Simulation summary

Mo3Y2Si4(100) surface in P2_1/c, no. 14, terminated by Si over Y / r2SCAN / outward displacement of the outermost Si atoms relative to the slab centre: -0.03 angstrom
Ti4N in Cmmm, (100) surface, ending in Ti over Ti2N / r2SCAN / outward displacement of the outermost Ti atoms relative to the slab centre: -0.15 angstrom
AuLaSb2(101) surface in P4/nmm, no. 129, terminated by Sb over AuSb / r2SCAN+rVV10 / outward displacement of the outermost Sb atoms relative to the slab centre: 0.11 angstrom
C12H14O16Zn3(100) surface in P-1, no. 2, terminated by ZnO over H / r2SCAN+rVV10 / outward displacement of the outermost O atoms relative to the slab centre: -0.11 angstrom / outward displacement of the outermost Zn atoms relative to the slab centre: -0.59 angstrom
HgCu2GeTe2Se2(001) surface in C2, no. 5, terminated by half a plane of Hg over Te / r2SCAN+rVV10 / outward displacement of the outermost Hg atoms relative to the slab centre: -1.19 angstrom
CsSbS2(010) surface in P2_1/c, no. 14, terminated by S over Sb / r2SCAN+rVV10 / outward displacement of the outermost S atoms relative to the slab centre: -0.20 angstrom
Mn2GeC(0001) surface in P6_3/mmc, no. 194, terminated by half a plane of Ge over Mn / r2SCAN / outward displacement of the outermost Ge atoms relative to the slab centre: 0.01 angstrom
Co2HoSi2(101) surface in I4/mmm, no. 139, terminated by half a plane of Ho over Co / r2SCAN / outward displacement of the outermost Ho atoms relative to the slab centre: -0.21 angstrom
BaZn3B2O6F2(0001) surface in P-3, no. 147, terminated by half a plane of Ba over F / r2SCAN / outward displacement of the outermost Ba atoms relative to the slab centre: -0.30 angstrom
NiPt2Ag in R-3m, (10-11) surface, ending in half a plane of Ni over Pt / r2SCAN / outward displacement of the outermost Ni atoms relative to the slab centre: -0.61 angstrom
AlB2-type ErSi2(10-10) surface, terminated by Si over Er / r2SCAN / outward displacement of the outermost Si atoms relative to the slab centre: -0.15 angstrom
AlZn2CuS4(101) surface in I-42m, no. 121, terminated by half a plane of Cu over S / r2SCAN / outward displacement of the outermost Cu atoms relative to the slab centre: -0.87 angstrom